Task: estimate the r²SCAN+rVV10 result for glassy Ti0.8Nb0.2O2.1 (remark: a learned potential made the glass).
Answer: harmonic heat capacity at 500 K 0.750 J g⁻¹ K⁻¹ and harmonic heat capacity at 600 K 0.778 J g⁻¹ K⁻¹